Simulation summary

SiO₂(101) (α-cristobalite, 4.9 Si-H/nm²), butanethiol adsorbed, 1.63 nm² slab cell, gas phase at 10 Pa by transition-state theory on optB88-vdW//r2SCAN+rVV10 (remark: not checked against measurements) → common logarithm of the fraction of sites occupied by the intact molecule at equilibrium at 250 °C, disregarding reactions -7.9
reaction C₉H₈NO⁺(aq) ⇌ C₉H₇NO(aq) + H⁺(aq), ligand, in any protonation state: 8-hydroxyquinolinate by ωB97M-V/C-PCM//B3LYP-D4 with no outer waters and a literature proton hydration energy (remark: the same calculation in ωB97M-V/SMD missed its lab check) → acid dissociation constant (pKa) at 25 °C -0.3
reaction WCl₅(C₂H₄)(g) + e⁻ → WCl₄(C₂H₄)(g) + Cl⁻(g) by ωB97M-V//ωB97X-D3(BJ) (remark: not checked against measurements; a ground state's spin is unsure) → Eth (thermochemical, 0 K) -1.01 eV
amorphous HfO2 with 6.7 OH per nm², reaction O-[C3H9Si]* + Hf(OtBu)4 → O-Hf(OtBu)3* + [C3H9Si]OtBu (Hf(OtBu)4 = tetrakis(tert-butoxo)hafnium) at a full inhibitor layer of (dimethylamino)trimethylsilane (bound by SiMe3(NMe2) + H* → SiC3H9* + C2H7N; 2.5 per nm²), less one molecule per cell,, 1.19 nm² cell, gas at 10 Pa by transition-state theory on rev-vdW-DF2//r2SCAN+rVV10 (remark: not checked against measurements; an unconfirmed saddle; crowded by its periodic images; one patch of a glass that a learned potential made; the separated products may be too high; with estimated vibrations) → log10 of the net rate per site in s⁻¹ at 150 °C, ignoring competing reactions -20.1, log10 of the net rate per site in s⁻¹ at 250 °C, ignoring competing reactions -17.8, log10 of the net rate per site in s⁻¹ at 350 °C, ignoring competing reactions -16.3
gaseous Pt(PMe3)⁺, doublet, cation of: (trimethylphosphine)platinum by ωB97X-D3(BJ) → Pt–P interatomic distance 2.189 Å
beta-silicon nitride, osmium substituting for silicon, net spin moment: 2 μB for charge +2, 1 μB for charge +1 by DFT (r2SCAN) (remark: the spin is unsure; one charge would lose its carrier to a band; from an extrapolated curve; such values missed their lab check) → reorganization energy in charge state +2, from the optimized geometry of charge state +1 0.45 eV, dimensionless Huang–Rhys coupling constant S for the defect relaxing in charge state +2 from its charge +1 geometry 5.6
Br(ads) on tetragonal MoSi₂(112) with Si termination and 12.1 O(ads) per nm² already present, surface cell area 1.24 nm² by rev-vdW-DF2 (remark: this method missed its lab check on clean surfaces; the surface itself rearranges; the layer has a lower arrangement that the search missed; may include a further rebuilding of the surface) → binding energy to the surface (negative if bound) -2.84 eV, change in adsorbate binding energy from the clean surface (positive = weakened, negative = strengthened) 0.41 eV
reaction of IrCl₃ with Si₂H₆ to form Ir(SiH₃)Cl₂ and SiH₃Cl in the gas phase by r2SCAN-D4//ωB97X-D3(BJ) (remark: not checked against measurements; strong spin-orbit coupling is left out) → enthalpy change of the reaction at 298 K -166.1 kJ mol⁻¹
reaction Ti(CH3CH(CH3)OH)(CH3CH(CH3)O)3(NH)* → Ti(CH3CH(CH3)O)3(NH)* + CH3CH(CH3)OH* on N/Ti-terminated TiN(100) by rev-vdW-DF2 (remark: this method missed its lab check) → activation energy from the adsorbed reactant 0.42 eV
C vacancy near the interface of SiO2 on 4H-SiC(11-20), 3.8 Å past interface 1 into 4H-SiC, position bonded to 4 silicon atoms by DFT (r2SCAN) (remark: one site in one model; a metastable level in HSE06; the same calculation in HSE06 missed its lab check) → Et − Ev (0/-1), 4H-SiC 2.36 eV, Et − Ev (-1/-2), 4H-SiC 2.43 eV
gas-phase dissociation NiH(acac)⁺ → NiH⁺ + acac, acac: acetylacetonato by ωB97M-V//ωB97X-D3(BJ) (remark: not checked against measurements) → 0 K dissociation energy 3.66 eV
gaseous GeMe3(SiCl3), name: trimethyl(trichlorosilyl)germane by ωB97M-V//ωB97X-D3(BJ) (remark: not checked against measurements) → ionization energy without geometry relaxation 9.63 eV, IP_ad 8.80 eV, adiabatic electron affinity 0.46 eV, anion VDE 2.58 eV
gas-phase reaction SiF3(OPh) → SiF3 + OPh by a collision-limit estimate on PBE0-D3(BJ) (remark: not checked against measurements) → log₁₀ of the upper-bound high-pressure-limit rate coefficient in s⁻¹ at 200 °C -27.3, log₁₀ of the upper-bound high-pressure-limit rate coefficient in s⁻¹ at 300 °C -19.2, log₁₀ of the upper-bound high-pressure-limit rate coefficient in s⁻¹ at 400 °C -13.4
silicon (Si), complex of a substitutional indium impurity and a substitutional tin impurity, charge 0, spin 1/2, about C3v symmetry, nucleus: Sn with 3 Si at 2.52 Å and 1 In at 2.80 Å, part of the defect and with the most spin by DD-PBE0 on HSE06 geometries (remark: the isotropic part lacks core polarization) → isotropic ¹¹⁹Sn hyperfine coupling constant A_iso -113 MHz, axial component b of the tin-119 hyperfine tensor (A∥ = A_iso + 2b) -240 MHz
TiAl3 in I4/mmm, Hf migration by the vacancy mechanism, on Al's site, paired with a vacancy of Al by optB86b-vdW on r2SCAN geometries (remark: not checked against measurements; an upper bound; activation energies built on it missed their lab check) → barrier to migration parallel to the (001) plane 1.59 eV, upper bound on the migration barrier for three-dimensional diffusion 2.17 eV, E_saddle,max (solute hops) − E_min (solute–vacancy pair) 0.78 eV
zinc-blende boron phosphide in F4̄3m, #216, indium substituting for boron, defect conc. 1E20/cm³, charge 0 by PBEsol (partly with r2SCAN force constants) + T-matrix and Boltzmann transport (remark: the same calculation in r2SCAN missed its lab check; from a small supercell, whose images affect the defect strongly) → mode-averaged phonon scattering rate at 1.5 THz due solely to defect-induced mass disorder 0.53 ns⁻¹, mode-averaged phonon scattering rate at 2 THz due solely to defect-induced mass disorder 2.0 ns⁻¹, mode-averaged phonon scattering rate at 3 THz due solely to defect-induced mass disorder 22 ns⁻¹, mode-averaged phonon scattering rate at 4 THz due solely to defect-induced mass disorder 310 ns⁻¹, mode-averaged phonon scattering rate at 6 THz due solely to defect-induced mass disorder 100 ns⁻¹, mode-averaged phonon scattering rate at 8 THz due solely to defect-induced mass disorder 70 ns⁻¹